Within ωB97M-V/SMD//B3LYP-D4, the second intermediate in the aqueous cleavage of the Mo-O bond of MoO2(OH)-OMoO2OH (a cluster model of MoO3) by H2O2 (keeping its O-O bond) (3 further explicit waters, etchant at 1 mol/L, a path on which the metal first binds the new group; at this point: with the bond whole and a new group other than water on the metal) is found to have a Mo-O WBO (bond to leaving group) of 0.72, an IAO charge on the central Mo atom of 1.91 e and a partial charge on the leaving oxygen from intrinsic atomic orbital analysis of -0.84 e.
Within ωB97M-V/SMD//B3LYP-D4, the intermediate minimum along the reaction coordinate for Mo–O scission by HF in the water-solvated MoO$_3$ model cluster MoO$_2$(OH)-OMoO$_2$OH (3 further explicit waters, etchant at 1 mol/L, a path on which the metal first binds the new group; at this point: with the bond whole and a new group other than water on the metal) is found to have a Mo-O WBO (bond to leaving group) of 0.62, an IAO charge on the central Mo atom of 1.92 e, a partial charge on the leaving oxygen from intrinsic atomic orbital analysis of -0.80 e and a Wiberg bond index of the newly formed Mo–F bond of 0.57.
Within ωB97M-V/SMD//B3LYP-D4, the intermediate (INT) along the aqueous-phase pathway for Mo–O bond breaking by F⁻ in the MoO$_2$(OH)-OMoO$_2$OH cluster model of MoO$_3$ (3 further explicit waters, etchant at 1 mol/L, a path on which the metal first binds the new group; at this point: with the bond whole and a new group other than water on the metal) is found to have a Mo-O WBO (bond to leaving group) of 0.75, an IAO charge on the central Mo atom of 1.97 e, a partial charge on the leaving oxygen from intrinsic atomic orbital analysis of -0.85 e and a Wiberg bond index of the newly formed Mo–F bond of 0.58.
the second transition state in the aqueous cleavage of the Mo-O bond of MoO2(OH)-OMoO2OH (a cluster model of MoO3) by HF2⁻ with NH4⁺ (3 further explicit waters, etchant at 1 mol/L, its parts already together, a path on which the metal first binds the new group; at this point: Mo-O breaks and 2 H transfers) was studied in ωB97M-V/SMD//B3LYP-D4, where its Mo-O WBO (bond to leaving group) equals 0.08, its IAO charge on the central Mo atom equals 1.92 e and its partial charge on the leaving oxygen from intrinsic atomic orbital analysis equals -0.79 e.
the first transition state in the aqueous cleavage of the Mo-O bond of MoO2(OH)-OMoO2OH (a cluster model of MoO3) by HO2⁻ (keeping its O-O bond) (3 further explicit waters, etchant at 1 mol/L, a path on which the metal first binds the new group; at this point: Mo-O forms) was studied in ωB97M-V/SMD//B3LYP-D4 (remark: the vibrations don't confirm a saddle), where its Mo-O WBO (bond to leaving group) equals 0.80, its IAO charge on the central Mo atom equals 1.93 e, its partial charge on the leaving oxygen from intrinsic atomic orbital analysis equals -0.83 e and its bond order (Wiberg) of the nascent Mo–O bond equals 0.03.
the first transition state in the aqueous cleavage of the Mo-O bond of MoO2(OH)-OMoO2OH (a cluster model of MoO3) by Cl⁻ (3 further explicit waters, etchant at 1 mol/L, a path on which the metal first binds the new group; at this point: Mo-Cl forms) was studied in ωB97M-V/SMD//B3LYP-D4, where its Mo-O WBO (bond to leaving group) equals 0.79, its IAO charge on the central Mo atom equals 1.91 e, its partial charge on the leaving oxygen from intrinsic atomic orbital analysis equals -0.83 e and its bond order (Wiberg) of the nascent Mo–Cl bond equals 0.10.
the second transition state in the aqueous cleavage of the Mo-O bond of MoO2(OH)-OMoO2OH (a cluster model of MoO3) by H2O2 (keeping its O-O bond) (3 further explicit waters, etchant at 1 mol/L, a path on which the metal first binds the new group; at this point: H transfer) was studied in ωB97M-V/SMD//B3LYP-D4, where its Mo-O WBO (bond to leaving group) equals 0.52, its IAO charge on the central Mo atom equals 1.92 e and its partial charge on the leaving oxygen from intrinsic atomic orbital analysis equals -0.84 e.